Computed values

Calculations on a Zn atom (bonded to 4 O; 3.32 Å from the defect) at an O vacancy holding one H (charge -1; as H on metal; the missing O was bonded to 1 In, 1 Ga and 1 Zn; nearest metals Ga at 1.4 Å, In at 1.7 Å, Zn at 2.2 Å, Zn at 3.3 Å and In at 3.5 Å) in amorphous form of InGaZnO4 with DFT (r2SCAN) (remark: not checked against measurements; a learned potential made the glass; metals trap two of the electrons, and in HSE06 such forms are almost never as stable as charge +1; without the cell's charged background, about 0.2 eV higher per unit of positive charge; with the core hole its sign may differ) yield an initial-state Zn 1s binding-energy shift (relative to its element's mean in the defect-free film) of -0.38 eV and an initial-state Zn 1s binding-energy shift (relative to the same atom without the defect) of 0.15 eV.